With LAK on r²SCAN geometries, we obtain for an O atom (bonded to 1 In and 3 Zn; 2.98 Å from the defect) at an O vacancy holding one H (charge +1; as H on metal; the missing O was bonded to 2 In and 2 Zn; nearest metals In at 1.9 Å, Zn at 1.9 Å, In at 2.4 Å, Zn at 2.4 Å and Zn at 3.7 Å) in amorphous In-Ga-Zn-O (In:Ga:Zn = 2:1:3) (remark: such values missed their lab check; a learned potential made the glass) a C_Q(¹⁷O) of -2.62 MHz.
With LAK on r²SCAN geometries, we obtain for an O atom (bonded to 2 In and 1 Zn; 3.37 Å from the defect) at an O vacancy holding one H (charge -1; as H on metal; the missing O was bonded to 1 In, 1 Ga and 2 Zn; nearest metals Zn at 1.9 Å, Ga at 1.9 Å, In at 2.3 Å, Zn at 2.4 Å and Ga at 3.5 Å) in amorphous InGaZnO4 of low density (5.53 g/cm³) (remark: such values missed their lab check; a learned potential made the glass; it may ionize in a larger cell; metals trap two of the electrons, and in HSE06 such forms are almost never as stable as charge +1) a C_Q(¹⁷O) of 4.65 MHz.
Calculations on the Si(Al)-O(i) associate in corundum (Al2O3) (most stable configuration of each charge state) with HSE (remark: not checked against measurements) yield a (-1/-3) charge transition level above the VBM at -1.5% hydrostatic volume change of 7.543 eV, a (-1/-3) charge transition level above the VBM at +1.5% hydrostatic volume change of 7.206 eV, a thermodynamic transition level ε(-1/-3) relative to the valence band maximum under -2% biaxial strain in the (001) plane of 7.739 eV, a thermodynamic transition level ε(-1/-3) relative to the valence band maximum under +2% biaxial strain in the (001) plane of 6.792 eV, a (-1/-3) charge transition level above the VBM at -1% strain under uniaxial stress along [100], most favorable defect orientation of 7.474 eV and a (-1/-3) charge transition level above the VBM at +1% strain under uniaxial stress along [100], most favorable defect orientation of 7.273 eV.
Calculations on the gas-phase dissociative ionization e⁻ + YCl2(OMe) → YCl(OMe) + Cl⁺ + 2 e⁻ with PBE0-D3(BJ)//ωB97X-D3(BJ) (remark: not checked against measurements) yield a thermodynamic energy threshold E_thr at 0 K of 18.19 eV.
With ωB97M-V//ωB97X-D3(BJ), we obtain for the gas-phase dissociation AlCl(NMe3)⁺ → AlCl + NMe3⁺ (remark: not checked against measurements) an energy of dissociation at 0 K of 1.35 eV.
With r²SCAN, we obtain for a Ga atom (bonded to 4 O; 3.69 Å from the defect) at an O vacancy holding one H (charge +1; as H on metal; the missing O was bonded to 2 Ga and 2 Zn; nearest metals Ga at 1.7 Å, Zn at 2.5 Å, Zn at 2.7 Å, Zn at 3.4 Å and Ga at 3.6 Å) in amorphous ternary oxide containing gallium and zinc in a mole ratio of 1 to 2 (remark: not checked against measurements; a learned potential made the glass; includes a lasting rearrangement of the glass; without the cell's charged background, about 0.2 eV higher per unit of positive charge; with the core hole its sign may differ) an initial-state gallium 1s core-electron binding energy minus its mean value in the film without defects of 0.69 eV and a ΔEB(Ga 1s, initial state) with respect to the same site in the defect-free cell of 0.36 eV.
Calculations on the gas-phase dissociative ionization e⁻ + CF2=CFCH=CH2 → C2F3⁺ + C2H3 + 2 e⁻ (parent molecule: 1,1,2-trifluoro-1,3-butadiene) with B2GP-PLYP-D3(BJ)//ωB97X-D3(BJ) (remark: this method's mean absolute error is over its lab check's limit; a ground state's spin is unsure) yield a thermodynamic energy threshold E_thr at 0 K of 15.28 eV.
With RPBE//rev-vdW-DF2, we obtain for the reaction Ru(C6H6)(tmm)(g) + H2(g) → Ru(s) + C6H6(g) + 2 C2H4(g) (tmm: trimethylenemethane) (remark: this method missed its lab check, putting depositions too far uphill) a reaction energy (electronic) of -1.54 eV, a reaction Gibbs energy at 200 °C with all gaseous species at partial pressures of 1 bar of -2.40 eV, a reaction Gibbs energy at 300 °C with all gaseous species at partial pressures of 1 bar of -2.59 eV and a reaction Gibbs energy at 400 °C with all gaseous species at partial pressures of 1 bar of -2.78 eV.